Si3Ge (P-4m2) with B on 1.04% of the Si sites (3.8×10²⁰ cm⁻³) (ordered alloy, periodic array of neutral dopants, site beside 4 Si, at the undoped r2SCAN lattice, site symmetry -42m, no spin-orbit coupling) was studied in HSE06 on r²SCAN geometries (remark: not checked against measurements; another form is close in energy, and other methods may prefer it), where its band velocity relative to the undoped band's (corrected for the array's band folding, at the Fermi surface) equals 1.01, its spectral weight kept by the unfolded band (at the Fermi surface) equals 99 %, its share of the band on B (at the Fermi surface) equals 1.1 % and its share of the band on the replaced atom before doping (at the Fermi surface) equals 0.6 %.
Within TASK on r²SCAN geometries, arsenic-doped CdTe (F-43m) with a dopant concentration of 2.3×10²⁰ atoms/cm³ (1.56% of the tellurium replaced) (periodically repeated neutral impurity, at the pure host's r2SCAN+rVV10 lattice constants, SOC not included) (remark: not checked against measurements) is found to have a band velocity relative to the undoped band's (corrected for the array's band folding, at the Fermi surface) of 0.92, a spectral weight kept by the unfolded band (at the Fermi surface) of 83 %, a share of the band on As (at the Fermi surface) of 6.4 % and a share of the band on the replaced atom before doping (at the Fermi surface) of 1.3 %.
ZnSe (F-43m) with Cl on 1.56% of the Se sites (3.4×10²⁰ cm⁻³) (periodic array of neutral dopants, at the undoped r2SCAN lattice, no spin-orbit coupling) was studied in LAK on r²SCAN geometries (remark: not checked against measurements), where its band velocity relative to the undoped band's (corrected for the array's band folding, at the Fermi surface) equals 0.97, its spectral weight kept by the unfolded band (at the Fermi surface) equals 90 %, its share of the band on Cl (at the Fermi surface) equals 2.2 % and its share of the band on the replaced atom before doping (at the Fermi surface) equals 0.9 %.
zinc-doped AlAs (F-43m) with a dopant concentration of 6.8×10²⁰ atoms/cm³ (3.12% of the aluminum replaced) (neutral dopants in a periodic supercell, undoped r2SCAN lattice parameters, without SOC) was studied in TASK on r²SCAN geometries (remark: not checked against measurements), where its band velocity relative to the undoped band's (corrected for the array's band folding, at the Fermi surface) equals 0.99, its spectral weight kept by the unfolded band (at the Fermi surface) equals 82 %, its share of the band on Zn (at the Fermi surface) equals 4.5 % and its share of the band on the replaced atom before doping (at the Fermi surface) equals 0.5 %.
MgZnO₂(Pmc21):Ge_Zn 6.25%, 1.3×10²¹ cm⁻³ (ordered alloy, neutral dopants (periodic supercell), pristine r2SCAN lattice, site symmetry C_s, spin-orbit coupling excluded) was studied in TASK on r²SCAN geometries (remark: not checked against measurements; another form is close in energy, and other methods may prefer it), where its band velocity relative to the undoped band's (corrected for the array's band folding, conduction band, at the level that one electron per dopant would reach) equals 0.92, its spectral weight kept by the unfolded band (conduction band, at the level that one electron per dopant would reach) equals 79 %, its share of the band on Ge (conduction band, at the level that one electron per dopant would reach) equals 3.6 % and its share of the band on the replaced atom before doping (conduction band, at the level that one electron per dopant would reach) equals 2.1 %.
cadmium-doped GaSb (F-43m) with a dopant concentration of 2.7×10²⁰ atoms/cm³ (1.56% of the gallium replaced) (periodically repeated neutral impurity, at the pure host's r2SCAN+rVV10 lattice constants, SOC not included) was studied in LAK on r²SCAN geometries (remark: not checked against measurements), where its band velocity relative to the undoped band's (corrected for the array's band folding, at the Fermi surface) equals 0.97, its spectral weight kept by the unfolded band (at the Fermi surface) equals 92 %, its share of the band on Cd (at the Fermi surface) equals 1.7 % and its share of the band on the replaced atom before doping (at the Fermi surface) equals 0.4 %.
Within TASK on r²SCAN geometries, rutile GeO₂ (P42/mnm) with a 6.25% Zr fraction on the Ge sublattice (2.2×10²¹ cm⁻³) (neutral dopants in a periodic supercell, undoped r2SCAN lattice parameters, without SOC) (remark: not checked against measurements) is found to have a band velocity relative to the undoped band's (corrected for the array's band folding, conduction band, at the level that one electron per dopant would reach) of 0.80, a spectral weight kept by the unfolded band (conduction band, at the level that one electron per dopant would reach) of 65 %, a share of the band on Zr (conduction band, at the level that one electron per dopant would reach) of 15 % and a share of the band on the replaced atom before doping (conduction band, at the level that one electron per dopant would reach) of 3.5 %.
cubic SiC (3C, F-43m) doped with 7.6×10²⁰ cm⁻³ Pb (1.56% of the Si sites) (neutral dopants in a periodic supercell, undoped r2SCAN lattice parameters, without SOC) was studied in r2SCAN (remark: not checked against measurements), where its band velocity relative to the undoped band's (corrected for the array's band folding, conduction band, at the level that one electron per dopant would reach) equals 0.99, its spectral weight kept by the unfolded band (conduction band, at the level that one electron per dopant would reach) equals 98 %, its share of the band on Pb (conduction band, at the level that one electron per dopant would reach) equals 1.3 % and its share of the band on the replaced atom before doping (conduction band, at the level that one electron per dopant would reach) equals 1.1 %.